Simulation summary

r2SCAN+rVV10 predicts that SF6 on trimethylsilylated α-cristobalite SiO2(101) (2.4 OSiMe3 and 2.4 OH per nm²) (coverage 0.61 per nm², intact) (remark: one of several forms of this termination) has a deformation energy of the surface of 0.01 eV, an E(adsorbate in adsorbed geometry) − E(relaxed free adsorbate) of 0.00 eV, an interaction energy of the deformed adsorbate and surface of -0.26 eV and a non-local van der Waals contribution to the adsorption energy of -0.20 eV.